Calculated properties

Compound & Space group & Case & Theory & Remark & Result \\
\hline
RuAl (ruthenium aluminide) & Pm-3m, cubic & freestanding 1.05 nm (110) film, 5 atomic layers, with 7.9 O atoms/nm² adsorbed in an ordered layer on the top face, 300 K, current along [001] & DFT-r2SCAN & not checked against measurements; magnetic here, unlike the bulk, perhaps spuriously; functionals differ widely on its moments & ballistic conductance per width G/W at -0.2 eV relative to the Fermi level 15.4 G₀/nm; ballistic conductance per width G/W at -0.1 eV relative to the Fermi level 14.7 G₀/nm; ballistic conductance per width G/W at +0.1 eV relative to the Fermi level 13.2 G₀/nm; ballistic conductance per width G/W at +0.2 eV relative to the Fermi level 11.8 G₀/nm \\
NiSi (nickel monosilicide) & Pnma, orthorhombic & freestanding 0.84 nm (001) film, 12 atomic layers, both faces Si-terminated and cut 0.59 Å above the next Ni layer, with 5.9 F atoms/nm² adsorbed in an ordered layer on the top face, 300 K, current along [100] & RPBE on rescaled r²SCAN geometries & not checked against measurements & ballistic conductance normalised to width 4.41 G₀/nm; area-normalized ballistic conductance 0.402 ×10¹⁵ S/m²; bulk-normalized ballistic conductance per area 0.631; σ/σ_bulk (same constant τ) 0.302 \\
MoP (molybdenum phosphide) & P-6m2, hexagonal & freestanding 0.8 nm (0001) film, 5 atomic layers, both faces Mo-terminated, with 5.5 N atoms/nm² adsorbed in an ordered layer on the top face, 300 K, current along [11-20] & RPBE on rescaled r²SCAN geometries & not checked against measurements & ballistic conductance per width G/W at -0.2 eV relative to the Fermi level 5.43 G₀/nm; ballistic conductance per width G/W at -0.1 eV relative to the Fermi level 4.72 G₀/nm; ballistic conductance per width G/W at +0.1 eV relative to the Fermi level 3.99 G₀/nm; ballistic conductance per width G/W at +0.2 eV relative to the Fermi level 4.17 G₀/nm \\
Ru2Si & Pnma, orthorhombic & freestanding 0.99 nm (001) film, 16 atomic layers, both faces Si-terminated and cut 0.24 Å above the next Ru layer, 300 K, current along [010] & DFT-r2SCAN & not checked against measurements & ballistic conductance per width G/W at -0.2 eV relative to the Fermi level 9.97 G₀/nm; ballistic conductance per width G/W at -0.1 eV relative to the Fermi level 9.92 G₀/nm; ballistic conductance per width G/W at +0.1 eV relative to the Fermi level 8.21 G₀/nm; ballistic conductance per width G/W at +0.2 eV relative to the Fermi level 8.91 G₀/nm \\
Al3Sc (scandium trialuminide) & Pm-3m, cubic & freestanding 1.89 nm (111) film, 8 atomic layers, 300 K, current along [1-21] & RPBE on rescaled r²SCAN geometries & not checked against measurements & ballistic conductance normalised to width 9.18 G₀/nm; area-normalized ballistic conductance 0.372 ×10¹⁵ S/m²; bulk-normalized ballistic conductance per area 0.669; σ/σ_bulk (same constant τ) 0.385 \\
WSi2 (tungsten disilicide) & I4/mmm, tetragonal & freestanding 1.95 nm (001) film, 15 atomic layers, both faces Si-terminated and cut 1.29 Å above the next W layer, 300 K, current along [110] & PBEsol + non-self-consistent spin-orbit coupling on rescaled r²SCAN geometries & not checked against measurements & ballistic conductance normalised to width 5.94 G₀/nm; area-normalized ballistic conductance 0.236 ×10¹⁵ S/m²; bulk-normalized ballistic conductance per area 1.79; σ/σ_bulk (same constant τ) 1.25 \\
NbAs & I41md & free-standing 0.68 nm thick (112) film, 6 atomic layers, unlike faces with the top one Nb-terminated, 300 K, current along [11-1] & RPBE on rescaled r²SCAN geometries & not checked against measurements; functionals differ widely on its moments; very sensitive to the Fermi level & ballistic conductance normalised to width 1.17 G₀/nm; area-normalized ballistic conductance 0.133 ×10¹⁵ S/m²; bulk-normalized ballistic conductance per area 4.17; σ/σ_bulk (same constant τ) 2.19; relative contribution of the majority spin channel to the total ballistic conductance 67 % \\
VSi2 & P6222 & free-standing 0.63 nm thick (0001) film, 3 atomic layers, 300 K, current along [11-20] & RPBE on rescaled r²SCAN geometries & not checked against measurements & ballistic conductance per width G/W at -0.2 eV relative to the Fermi level 3.47 G₀/nm; ballistic conductance per width G/W at -0.1 eV relative to the Fermi level 2.25 G₀/nm; ballistic conductance per width G/W at +0.1 eV relative to the Fermi level 2.90 G₀/nm; ballistic conductance per width G/W at +0.2 eV relative to the Fermi level 4.47 G₀/nm \\
CuAl2 (copper dialuminide) & I4/mcm, tetragonal & freestanding 2.9 nm (100) film, 29 atomic layers, both faces Al-terminated and cut 1.09 Å above the next Al layer, 300 K, current along [010] & DFT-r2SCAN & not checked against measurements & ballistic conductance per width G/W at -0.2 eV relative to the Fermi level 26.8 G₀/nm; ballistic conductance per width G/W at -0.1 eV relative to the Fermi level 27.1 G₀/nm; ballistic conductance per width G/W at +0.1 eV relative to the Fermi level 26.9 G₀/nm; ballistic conductance per width G/W at +0.2 eV relative to the Fermi level 27.6 G₀/nm \\
Pt (platinum) & Fm-3m, cubic & freestanding 0.78 nm (100) film, 4 atomic layers, 300 K, current along [001] & RPBE on rescaled PBEsol geometries & not checked against measurements & ballistic conductance normalised to width 14.8 G₀/nm; area-normalized ballistic conductance 1.43 ×10¹⁵ S/m²; bulk-normalized ballistic conductance per area 0.697; σ/σ_bulk (same constant τ) 0.530 \\
Ir & Fm-3m & free-standing 0.68 nm thick (110) film, 5 atomic layers, with 9.5 F atoms/nm² adsorbed in an ordered layer on the top face, 300 K, current along [1-10] & DFT-r2SCAN & not checked against measurements; magnetic here, unlike the bulk, perhaps spuriously; functionals differ widely on its moments & ballistic conductance per width G/W at -0.2 eV relative to the Fermi level 12.8 G₀/nm; ballistic conductance per width G/W at -0.1 eV relative to the Fermi level 11.8 G₀/nm; ballistic conductance per width G/W at +0.1 eV relative to the Fermi level 11.5 G₀/nm; ballistic conductance per width G/W at +0.2 eV relative to the Fermi level 12.1 G₀/nm \\
MoSi2 (molybdenum disilicide) & I4/mmm, tetragonal & freestanding 2.96 nm (101) film, 30 atomic layers, both faces Si-terminated and cut 0.99 Å above the next Mo layer, 300 K, current along [1-1-1] & PBEsol on rescaled r²SCAN geometries & not checked against measurements & ballistic conductance normalised to width 8.79 G₀/nm; area-normalized ballistic conductance 0.230 ×10¹⁵ S/m²; bulk-normalized ballistic conductance per area 1.48; σ/σ_bulk (same constant τ) 0.814 \\